Calculated properties

Q: What does PBEsol give for BeCdHgS3 in P3m1?
A: The harmonic average of the effective mass of holes over crystal directions is 0.321 m_e, the arithmetic mean of the Voigt and Reuss shear moduli is 19.77 GPa, the polycrystalline Young's modulus (Hill) is 53.90 GPa, the second-order elastic constant C11 is 82.52 GPa and the second-order elastic constant C12 is 48.68 GPa.

Task: estimate the HSE06 result for wolframite-type gallium orthotantalate (remark: doubtful).
Answer: harmonic average of the effective mass of holes over crystal directions 1.303 m_e

Q: What does rVV10 give for C20H28F2O4 in P21/c (remark: doubtful)?
A: The harmonic average of the effective mass of holes over crystal directions is 7.590 m_e.

Task: estimate the PBEsol result for LiHg2AlSe4 in I-4.
Answer: harmonic average of the effective mass of holes over crystal directions 0.320 m_e, arithmetic mean of the Voigt and Reuss shear moduli 15.35 GPa, polycrystalline Young's modulus (Hill) 41.29 GPa, second-order elastic constant C11 56.73 GPa and second-order elastic constant C12 39.21 GPa

Task: estimate the r2SCAN result for Be2CuAlTe4 in I-42m.
Answer: harmonic average of the effective mass of holes over crystal directions 0.332 m_e, arithmetic mean of the Voigt and Reuss shear moduli 33.50 GPa, polycrystalline Young's modulus (Hill) 84.27 GPa, second-order elastic constant C11 87.72 GPa and second-order elastic constant C12 41.16 GPa

Task: estimate the GLLB-SC result for H3PS4 in Cm (remark: doubtful).
Answer: harmonic average of the effective mass of holes over crystal directions 1.679 m_e

Task: estimate the PBEsol result for C4H7BrINTe2 in Cc (at 3 GPa).
Answer: harmonic average of the effective mass of holes over crystal directions 2.129 m_e

Q: What does GLLB-SC give for a two-dimensional crystal of Ge2SeTe?
A: The harmonic average of the effective mass of holes over crystal directions is 0.129 m_e.

Task: estimate the r2SCAN result for SnSi5Ge6 in C222.
Answer: harmonic average of the effective mass of holes over crystal directions 0.143 m_e

Q: What does HSE06 give for dicesium manganese tetrachloride in I4/mmm (remark: not the ground state)?
A: The harmonic average of the effective mass of holes over crystal directions is 0.645 m_e, the arithmetic mean of the Voigt and Reuss shear moduli is 8.51 GPa, the polycrystalline Young's modulus (Hill) is 22.10 GPa, the second-order elastic constant C11 is 34.18 GPa, the second-order elastic constant C12 is 10.22 GPa and the second-order elastic constant C13 is 10.89 GPa.

Q: What does PBEsol give for Mg3Hg2SeTe4 in R3m ((0001) in-plane biaxial strain of +2%)?
A: The harmonic average of the effective mass of holes over crystal directions is 0.118 m_e, the strain energy is 5.671 meV/atom and the average in-plane stress (σ_xx + σ_yy)/2 (tensile > 0) is 1.391 GPa.

Q: What does HSE06 give for K4ThS4 in C2/m (remark: doubtful)?
A: The harmonic average of the effective mass of holes over crystal directions is 1.687 m_e.